Simulation summary

crystal & space group & theory & result \\
\hline
Fr$_{2}$RbGaF$_{6}$ & Fm$\bar{3}$m, no. 225 & r2SCAN & average QTAIM atomic volume of Fr 38.0 Å³; average QTAIM atomic volume of Rb 23.6 Å³; average QTAIM atomic volume of Ga 6.5 Å³; average QTAIM atomic volume of F 15.2 Å³ \\
AuSn$_{4}$Se$_{2}$S & P2/m, no. 10 & r2SCAN+rVV10 & average QTAIM atomic volume of Au 26.4 Å³; average QTAIM atomic volume of Sn 21.7 Å³; average QTAIM atomic volume of Se 28.4 Å³; average QTAIM atomic volume of S 25.1 Å³ \\
ZrCu$_{2}$Ga$_{3}$ & Cmmm, no. 65 & r2SCAN & average QTAIM atomic volume of Zr 14.5 Å³; average QTAIM atomic volume of Cu 13.9 Å³; average QTAIM atomic volume of Ga 16.3 Å³ \\
MnAl5 & P6322 & r2SCAN & average QTAIM atomic volume of Mn 16.4 Å³; average QTAIM atomic volume of Al 14.6 Å³ \\
Ba$_{2}$PdZn & R3m, no. 160 & r2SCAN+rVV10 & average QTAIM atomic volume of Ba 46.9 Å³; average QTAIM atomic volume of Pd 31.2 Å³; average QTAIM atomic volume of Zn 23.3 Å³ \\
Sr$_{4}$CaMg$_{3}$ & Pmmm, no. 47 & r2SCAN & average QTAIM atomic volume of Sr 27.5 Å³; average QTAIM atomic volume of Ca 39.9 Å³; average QTAIM atomic volume of Mg 56.5 Å³ \\
Rb$_{5}$Te$_{3}$ & I4/m, no. 87 & r2SCAN+rVV10 & average QTAIM atomic volume of Rb 30.8 Å³; average QTAIM atomic volume of Te 60.0 Å³ \\
La$_{3}$Au$_{4}$Sn$_{2}$ & C2/m, no. 12 & r2SCAN & average QTAIM atomic volume of La 22.5 Å³; average QTAIM atomic volume of Au 27.2 Å³; average QTAIM atomic volume of Sn 26.6 Å³ \\
C$_{14}$H$_{14}$N$_{4}$O$_{6}$ & P$\bar{1}$, no. 2 & r2SCAN+rVV10 & average QTAIM atomic volume of C 8.3 Å³; average QTAIM atomic volume of H 3.7 Å³; average QTAIM atomic volume of O 16.5 Å³; average QTAIM atomic volume of N 14.2 Å³ \\
BaAsF5 & P-1 & r2SCAN & average QTAIM atomic volume of Ba 24.1 Å³; average QTAIM atomic volume of As 13.6 Å³; average QTAIM atomic volume of F 14.7 Å³ \\
Cs$_{2}$VSeS$_{2}$ & C2/m, no. 12 & r2SCAN+rVV10 & average QTAIM atomic volume of Cs 38.9 Å³; average QTAIM atomic volume of V 10.7 Å³; average QTAIM atomic volume of Se 43.7 Å³; average QTAIM atomic volume of S 35.2 Å³ \\
YPd$_{2}$Au$_{5}$ & Pbam, no. 55 & r2SCAN & average QTAIM atomic volume of Y 13.0 Å³; average QTAIM atomic volume of Pd 17.0 Å³; average QTAIM atomic volume of Au 19.1 Å³ \\
LiTa$_{3}$O$_{8}$ & C2/c, no. 15 & r2SCAN & average QTAIM atomic volume of Li 3.3 Å³; average QTAIM atomic volume of Ta 9.2 Å³; average QTAIM atomic volume of O 13.3 Å³ \\
Pd$_{4}$Pt$_{5}$Sn$_{4}$ & I4/m, no. 87 & r2SCAN & average QTAIM atomic volume of Pd 16.4 Å³; average QTAIM atomic volume of Pt 18.8 Å³; average QTAIM atomic volume of Sn 14.8 Å³ \\
Mg3AlSb3 & Pnma & r2SCAN & average QTAIM atomic volume of Mg 7.4 Å³; average QTAIM atomic volume of Al 10.2 Å³; average QTAIM atomic volume of Sb 47.5 Å³ \\
Zr6MoRu5 & Cmmm & r2SCAN & average QTAIM atomic volume of Zr 13.3 Å³; average QTAIM atomic volume of Mo 20.6 Å³; average QTAIM atomic volume of Ru 21.8 Å³ \\